gaseous OsS2 (name: osmium disulfide) was studied in ωB97X-D3(BJ), where its osmium–sulfur distance (centre to ligand) equals 2.042 Å and its angle subtended at Os by two S atoms equals 122 deg.